First-principles data

FePt3Cu2 (010) surface (Cmmm, orthorhombic), 11.7 Å thick film
functional: GGA-PBEsol
vacuum work function: 5.19 eV

PtAg3, (11-20) film, roughly 8 Å in thickness, a {110} face of the cubic parent, outermost silver substituted with copper
functional: GGA-PBEsol
vacuum work function: 4.66 eV

CoPt2Ni4 (110) surface (C2/m, monoclinic), 10.0 Å thick film
functional: HISS
vacuum work function: 4.36 eV

HfMoGe (100) surface (Pnma, orthorhombic), 3.5 Å thick film
functional: r²SCAN
vacuum work function: 3.55 eV

Sc2InN3 (100) surface (P4/nmm, tetragonal), 4.8 Å thick film
functional: r²SCAN
remark: doubtful
vacuum work function: 3.89 eV

BaSrPt (11-20) surface (P3m1, trigonal), 11.0 Å thick film
functional: rev-vdW-DF2
vacuum work function: 2.73 eV

GdPdSb, (10-10) film, roughly 8 Å in thickness, outermost Pd sites occupied by Pt
functional: r²SCAN
vacuum work function: 4.38 eV

PtV2Se6 (C2/m, monoclinic), sheet, 2 monolayers
functional: r²SCAN
vacuum work function: 5.61 eV